Computed values

MoSi2-type Au2Al, biaxially strained by +0.5% in the (001) plane / PBEsol+SOC / density of states within about 0.2 eV of the Fermi level: 0.249 states/eV per atom / mean Fermi velocity: 10.94 10⁵ m/s / energy relative to the unstrained cell: 0.358 meV/atom / mean in-plane stress, positive in tension: 0.717 GPa
ordered In0.5Ga0.5N in P2/m / r²SCAN+D3(BJ)-ATM (remark: doubtful) / mean electronic relative permittivity: 8.384 / long-wavelength refractive index (mean over directions): 2.896
Cd3ZnS2Se2 in R3m / PBEsol / lowest optical phonon at the zone centre (negative if imaginary): 28.75 cm⁻¹
Y2ScInN4 in Pmmm / mBJ / hole mass (harmonic mean over directions): 0.469 m_e
Hg2GeTe4 in I-42m / PBEsol / elastic Debye temperature: 134.4 K
Li5NCl2 in Immm / PBEsol / energy of formation: -1.16 eV/atom
La2Rh3Ge in R-3m, -3% biaxial strain in the (0001) plane / WC / density of states within about 0.2 eV of the Fermi level: 0.571 states/eV per atom
BaLaAg2Zn2 in P-3m1 / HSE06 / lowest optical phonon at the zone centre (negative if imaginary): 49.79 cm⁻¹